First-principles data

| crystal | functional | remark | ΔN_Bader/A of the electrode (positive for electrons gained) [per nm²] |
|---|---|---|---|
| stack of monoclinic HfO2(010) between W(110) electrodes with 5.6 more O per nm² | DFT (PBEsol) | one small model of the interface | -6.94 |
| a stack of monoclinic HfO2(010) between Pt(111) electrodes | r2SCAN meta-GGA | one small model of the interface | 0.63 |